DFT results

[LDA] Sr4SeTe3 (Cmmm): polycrystalline shear modulus in the Voigt-Reuss-Hill approximation = 25.99 GPa, E_VRH = 65.11 GPa, Voigt-Reuss-Hill Poisson ratio ν_VRH = 0.253, longitudinal sound speed in the polycrystalline material = 3.933 km s⁻¹, polycrystalline transverse sound velocity = 2.263 km s⁻¹
[HSE06] PbMoF6 (Fm-3m): net spin moment = 0.25 Bohr magnetons per atom
[LDA] ZrTa3Pt2Ge4 (Cm): mean density of states in a window of roughly ±0.2 eV centred on E_F = 0.381 states/eV per atom
[PET-OMAD-S (machine-learned potential)] Zr2V4Mo2Si3Ge (C2): min. optical phonon freq. at Γ (imag. as negative) = 116.2 cm-1
[HSE06] ScSb3Se6 (R-3m), R3m ordered phase, 0% dissimilar pairs: computed VBM–CBM gap = 0.54 eV
[MACE-MPA-0 (machine-learned potential)] Na2SrO2 (P-3m1): K_0 = 65 GPa
[GAM] PbSnO3 (lead metastannate) (I4/mcm): heat of formation = -1.25 eV per atom
[r2SCAN] Co5WSi4 (P4/mmm): polycrystalline transverse sound velocity = 3.292 km s⁻¹, Debye temperature from elastic constants = 494.9 K